Calculated properties

## ZrSiO4 (P2)
PBEsol results
calculated lowest direct band-gap energy E_dir: 4.765 eV

## wurtzite gallium nitride (P6₃mc), cell parameters taken from AlN
HSE06 results
calculated lowest direct band-gap energy E_dir: 3.714 eV
lab value: unstrained GaN (2H, P63mc): band gap 3.39 eV (direct)